formula	space group	case	theory	remark	result	measured
niobium ditelluride (NbTe2)	#12	-	r2SCAN	-	calculated density 7.00 g/cc; E_compound − E_competing phases 38 meV/atom; cohesive energy Ec 4.17 eV/atom; electronic density of states at the Fermi level N(EF) 0.53 per eV per atom	NbTe2 (hexagonal): density 7.6 g/cm³ (298 K)
Mg2ZnN2	#156	-	r2SCAN	-	formation energy from the elements -0.59 eV/atom	-
Ge5SbTe4	I4/mmm	-	r2SCAN+rVV10	-	signed spin polarisation of the current (majority +, minority −) 0.00 %; square root of the Fermi-surface average of v_F² 6.26 10⁵ m/s; smallest unscreened plasma frequency for any polarisation direction 2.87 eV; ρ0λ 25.1 10⁻¹⁶ Ω m²; product of bulk resistivity and mean free path along the most favourable axis 21.8 10⁻¹⁶ Ω m²; worst-axis ρλ product 36.3 10⁻¹⁶ Ω m²	-
Mg2SnS2Cl4	#164	-	HSE06	-	calculated smallest direct band-gap energy Eg,dir 2.79 eV; calculated band gap with SOC 2.49 eV	-
CsTlGe2Te4(100)	#14	-	r2SCAN+rVV10	-	surface energy per unit area 0.23 J m⁻²	-
chalcopyrite lithium aluminum telluride	-	-	Meep, on r2SCAN+rVV10 with the gap of HSE06	-	wire-grid polarisation extinction ratio for 193 nm light 24.9 dB; pass-axis transmittance of the wire grid at 193 nm 30 %	-
Cs2PdI2Cl4	I4/mmm	-	r2SCAN+rVV10	-	bulk modulus B 20 GPa	-
Nb5MoB12	#191	-	PBEsol with the coupling to phonons	-	γ 32.75 mJ/(mol K²)	-
Sc5NbN6	#12	-	r2SCAN	-	photon-energy span of the optically clear window above the lowest-lying plasmon mode 0.00 eV; bandwidth of hyperbolic dispersion 0.00 eV; chroma C* 17; L* 43; CIE a* -4; b* color value (+ yellow, − blue) -17	-
V6IrSi	Pm-3	(210) surface	r2SCAN	-	surface energy per unit area 2.82 J m⁻²	-
Sc6Mg2Zn(107)	#139	-	LDA	-	work function Φ 3.81 eV	-
Si6As8Se3	P31m	-	TASK	-	excess of the minimum direct energy gap over Eg (DFT, TASK functional) 0.19 eV	-
Nd2MoO6	#15	-	r2SCAN	4f moments left out	total magnetic moment per atom 0.00 Bohr magnetons per atom	-
La3ThSi8	#115	-	r2SCAN	-	total magnetic moment per atom 0.00 Bohr magnetons per atom	-
Chevrel-phase Mo3S4	-	-	r2SCAN	-	total magnetic moment per atom 0.00 Bohr magnetons per atom	-
Ta2O3F3	#199	-	PBEsol	-	total magnetic moment per atom 0.00 Bohr magnetons per atom	-
Nb6AlSn(221)	#200	-	PBEsol	-	surface energy per unit area 2.19 J m⁻²	-
AlGe2P	#160	temperature: 300, grain: 20	Boltzmann equation in PET-MAD, on a structure that the potential relaxed and DFT didn't	-	mean LTC in 20 nm grains at 300 K from Boltzmann transport calculations using a machine-learned force field 7.75 W/(m K)	-
YSi3O	#164	-	r2SCAN	-	shear modulus of elasticity 64 GPa; elastic modulus (E) 158 GPa	-
aluminum antimonide (AlSb)	#223	-	r2SCAN+rVV10	-	shear modulus of elasticity 18 GPa; elastic modulus (E) 46 GPa	AlSb (F-43m): shear modulus 32.5 GPa (isotropic average), Young's modulus 83 GPa (polycrystal, 298 K)
Li6Os8Rh7	#164	-	a learned potential, on a structure that the potential relaxed and DFT didn't	-	equilibrium volume V0 from ML force field relaxation only (no DFT relaxation) 13.60 A^3/atom; formation energy from a machine-learning potential on its own relaxed structure without DFT relaxation -0.039 eV/atom; MLIP energy above competing phases (MLIP-relaxed structure, no DFT relaxation) 33 meV/atom	-
HgCo2O4	#227	temperature: 300, grain: 50	Boltzmann equation in PET-MAD, on a structure that the potential relaxed and DFT didn't	-	mean LTC in 50 nm grains at 300 K from Boltzmann transport calculations using a machine-learned force field 5.32 W/(m K)	-
LiTaCoIn	#216	-	r2SCAN	-	calculated density 10.54 g/cc; cohesive energy Ec 4.24 eV/atom	-
KNa3Ba4Mg4Ga4Se16	#82	-	r2SCAN, of the electrons alone, at long wavelengths	-	optical birefringence 0.050; refraction index 2.236	-